## ScCu3Se3 (R-3)
r²SCAN results
electron mass m* in the basal (ab) plane: 1.5 m_e
me*[001]: 0.95 m_e